TaNb₃V₂C₆ (space group C2/m) was studied in PBEsol, where its lattice constant a equals 10.18 Å, its lattice constant b equals 3.084 Å, its lattice constant c equals 8.701 Å, its density equals 8.511 g/cm³, its mean distance to the nearest neighbour equals 2.136 Å and its β of the conventional cell equals 115.1 °.
Al₂AsP (space group P-4m2) was studied in PBE, where its lattice constant a equals 3.972 Å, its lattice constant c equals 5.616 Å, its density equals 2.996 g/cm³, its mean distance to the nearest neighbour equals 2.418 Å, its shortest distance from Al to its first shell of neighbours equals 2.403 Å and its longest distance from Al to its first shell of neighbours equals 2.462 Å.
GeSi₂ (space group C2/c) (biaxially strained by -3.6% in the (001) plane) was studied in PBE, where its lattice constant a equals 11.33 Å, its lattice constant b equals 6.543 Å, its lattice constant c equals 7.567 Å, its density equals 3.521 g/cm³, its mean distance to the nearest neighbour equals 2.325 Å and its shortest distance from Si to its first shell of neighbours equals 2.302 Å.
Within r2SCAN, AlTaO4 (space group I41md) is found to have a lattice constant a of 6.470 Å, a lattice constant c of 5.920 Å, a density of 7.287 g/cm³ and a mean distance to the nearest neighbour of 1.906 Å. Experimentally, AlTaO4 (alumotantite, Pbcn) has a density of 7.47 g/cm³.
W₃Ni₂Al₄ (space group C222) (pressure: 7.5 GPa) was studied in PBEsol, where its lattice constant a equals 4.650 Å, its lattice constant b equals 7.961 Å, its lattice constant c equals 6.599 Å, its density equals 10.56 g/cm³, its mean distance to the nearest neighbour equals 2.506 Å and its shortest distance from W to its first shell of neighbours equals 2.478 Å.
Within PBE, Ta4NbC5 (space group R-3m) (-0.5% biaxial strain in the (0001) plane) is found to have a lattice constant a of 3.152 Å, a lattice constant c of 38.94 Å, a density of 13.04 g/cm³, a mean distance to the nearest neighbour of 2.231 Å, a shortest distance from C to its first shell of neighbours of 2.224 Å and a longest distance from C to its first shell of neighbours of 2.244 Å.
RhPt (space group P4/mmm) (biaxially strained by -0.8% in the (110) plane) was studied in PBEsol, where its lattice constant a equals 2.724 Å, its lattice constant c equals 3.812 Å, its density equals 17.50 g/cm³, its mean distance to the nearest neighbour equals 2.698 Å, its shortest distance from Rh to its first shell of neighbours equals 2.698 Å and its longest distance from Rh to its first shell of neighbours equals 2.724 Å.
Within rev-vdW-DF2, PbO (space group Pmn21) (-0.75% biaxial strain in the (010) plane) is found to have a lattice constant a of 3.502 Å, a lattice constant b of 6.089 Å, a lattice constant c of 3.543 Å, a density of 9.811 g/cm³, a mean distance to the nearest neighbour of 2.251 Å and a shortest distance from O to its first shell of neighbours of 2.251 Å. As measured, PbO (phase not stated) has a density of 9.53 g/cm³ (specific gravity; yellow lead oxide, sold as litharge).